A sheet of Pt3SeS5 (Cm) (2 layers) was studied in DFT-LDA (remark: doubtful), where its ionization energy equals 5.61 eV.
Within hybrid DFT (HSE06), the (10-10) surface of LuIrAl (P-62m) (17.9 Å film) (remark: doubtful: it includes the strain energy of another functional's geometry) is found to have a γ_surf of 1.68 J m⁻².
Within DFT (r2SCAN), a neutral Se-on-Pd antisite in K2PdSe2 (Immm) (35-atom cell) is found to have a calculated largest spacing between adjacent energy levels near the Fermi level of 1.103 eV and a calculated highest occupied to lowest unoccupied eigenvalue gap of 1.103 eV.
A neutral Cl vacancy (4-fold site) in SrClBr (Pm) (24-atom cell) was studied in N12 (remark: doubtful: the moment doesn't fit the electron count, so bands are partly filled on this k-mesh), where its total spin moment ms of the cell equals 0.576 μB and its largest atomic spin magnetic moment equals 0.019 μB.
A neutral Ti-on-Ni antisite defect (site 4 of 4) in Ni5Ti5Ge6 (Pm) (32 atoms per supercell, pure elements as reference) was studied in r2SCAN+rVV10 (remark: doubtful: it includes the strain energy of another functional's geometry), where its E_f equals -0.72 eV.
Within hybrid DFT (HSE06), GaAl2Cu2NiZrSc2 (Amm2) is found to have an enthalpy of formation of -0.57 eV atom⁻¹.
F replacing C in nickel carbide (R-3c) (1 out of 8) was studied in r2SCAN+rVV10, where its substitution energy E_sub equals 0.45 eV.
A neutral K vacancy in Be4KAs3 (P4/mmm) (32 atoms per supercell, pure elements as reference) was studied in PET-OMat-S (machine-learned potential), where its E_f equals 1.57 eV.
Sb replacing S (site 1 of 3) in ordered MoS0.75Te1.25 (P1) (1 out of 6) was studied in LAK, where its calculated highest occupied to lowest unoccupied eigenvalue gap equals 0.000 eV.
As replacing Po in rock-salt strontium polonide (1 out of 16) was studied in DFT (PBEsol) (remark: doubtful), where its total spin moment ms of the cell equals 0.250 μB and its largest atomic spin magnetic moment equals 0.120 μB.
The (001) surface plane of FeMnGe (Pnma) (11.2 Å thin film) was studied in hybrid DFT (HSE06), where its calculated electronic band gap equals 0.00 eV.
Cu replacing Hf in B1 hafnium mononitride (1 out of 27) was studied in PET-OMAD-S (machine-learned potential), where its substitution energy E_sub equals 3.72 eV.
WCoPt2 (Cmcm) was studied in LAK (remark: doubtful: it includes the strain energy of another functional's geometry), where its enthalpy of formation equals -0.12 eV atom⁻¹.
A neutral Zn vacancy (site 1 of 3) in InZn6Cu6 (C2/m) (26 atoms per supercell) was studied in r2SCAN+SOC, where its D(E) averaged from about 0.4 eV below to about 0.4 eV above EF equals 0.261 states/eV per atom.
Within hybrid DFT (HSE06), Cu replacing Mg (13-fold site) in Sn2CoMg6 (P-62m) (1 out of 18) (remark: doubtful: it includes the strain energy of another functional's geometry) is found to have a substitution energy E_sub of 0.62 eV.
Within DFT (PBEsol), NaPrO2 (I41/amd) is found to have a V/N of 14.8 Å³/atom.